Simulation summary

compound & symmetry & case & functional & remark & result \\
\hline
InP & F-43m & substitutional Si on the P site at the P core of a Lomer dislocation, Burgers vector 1/2⟨110⟩, line along ⟨110⟩, glide plane (001), core structure: 5/7 ring, one defect per 16.7 Å of line & r2SCAN & this method missed its lab check in Si; includes the potential of a charged line, which depends on the cell; the crystal between the cell's cores is strongly sheared & E$_b$ to the dislocation (E$_b$ > 0 attractive), E$_F$ − E$_{VBM}$ = 0.37 eV 0.86 eV; E$_b$ to the dislocation (E$_b$ > 0 attractive), E$_F$ − E$_{VBM}$ = 0.61 eV 0.86 eV \\
SiC & F-43m & Ga substituting for Si at the Si core of a 90° Shockley partial, Burgers vector 1/6⟨112⟩, line along ⟨110⟩, glide plane (111), core structure: glide set, with the double-period reconstruction, one defect per 12.3 Å of line & HSE06 on r2SCAN geometries & the same calculation in r2SCAN missed its lab check in Si & binding energy to the dislocation (positive = attractive) for a mid-gap Fermi level, charge state +1 at the core and -1 in the bulk 1.15 eV; E$_b$ to the dislocation (q = -1, E$_b$ > 0 attractive) 0.62 eV \\
Si & Fd-3m & V on Si's site at the perfect screw dislocation, Burgers vector 1/2⟨110⟩, line along ⟨110⟩, core structure: glide set, reconstructed with a double period, one defect per 15.4 Å of line & dielectric-dependent r2SCAN hybrid on r2SCAN geometries & the same calculation in r2SCAN missed its lab check & E$_b$ to the dislocation (q = -1, E$_b$ > 0 attractive) 0.94 eV \\